[DFT (r2SCAN)] Mn5Sn7 (I4mm, #107), (001) slab: surface energy per unit area = 0.71 J/m²
[DFT (r2SCAN)] rhombohedral Y2Fe17 (R-3m, #166): density = 7.17 g/cm^3, formation energy ΔE_cp relative to the most competing phases = 12 meV atom⁻¹, energy of cohesion = 4.60 eV atom⁻¹, Fermi-level density of states = 0.49 per eV per atom [expt.: Y2Fe17 (Th2Ni17 type, P63/mmc): density = 7.267 g/cm³ (X-ray density)]
[DFT (r2SCAN)] Ag2CdZn (P4/mmm, #123): V/N = 17.1 Å^3/atom
[DFT (r2SCAN)] Zr4Zn2O (Fd-3m, #227), (111) slab: surface energy per unit area = 1.79 J/m²
[DFT (r2SCAN)] V3Te4 (C2/m): density = 6.42 g/cm^3, formation energy ΔE_cp relative to the most competing phases = 0 meV atom⁻¹, energy of cohesion = 3.89 eV atom⁻¹, Fermi-level density of states = 0.60 per eV per atom
[hybrid DFT (HSE06)] TbBS3 (Pna21, #33) (remark: 4f levels left out): calculated minimum direct band gap = 3.37 eV, bandgap calculated with spin–orbit coupling (SOC) = 3.28 eV
[DFT (r2SCAN)] In4GeSe4 (Pa-3, #205): density = 5.51 g/cm^3, formation energy ΔE_cp relative to the most competing phases = 15 meV atom⁻¹, energy of cohesion = 3.21 eV atom⁻¹
[r2SCAN+U] spinel CoFe2O4 (Fd-3m): density = 5.16 g/cm^3, formation energy ΔE_cp relative to the most competing phases = 11 meV atom⁻¹ [expt.: density = 5.3 g/cm³ (spinel)]